hybrid DFT (HSE06) run on NbRuNiAl (F-43m), (110) surface, 8.6 Å film (remark: doubtful: it includes the strain energy of another functional's geometry) finished: surface energy = 2.02 J/m²